First-principles data

(01-12) Sc3Sb2Se surface (P-3m1); r2SCAN meta-GGA; workfunction 3.61 eV
(211) Zr2Co6C surface (Fm-3m); r2SCAN meta-GGA; workfunction 3.97 eV
(110) ZrRu3C surface (Pm-3m); r2SCAN meta-GGA; workfunction 4.32 eV
(20-21) LaCo2Ga9 surface (P6/mmm), non-spin-polarized; r2SCAN meta-GGA; workfunction 4.30 eV
Y5Au2 (C2/c), (001) surface; r2SCAN meta-GGA; workfunction 3.26 eV
(110) Fe4RhSi surface (P4/mmm); r2SCAN meta-GGA; workfunction 4.75 eV
(111) Hg2In5Te2 surface (Cmce); r2SCAN+rVV10; workfunction 4.06 eV
(213) Fe5Co surface (P4/mmm); r2SCAN meta-GGA; workfunction 4.13 eV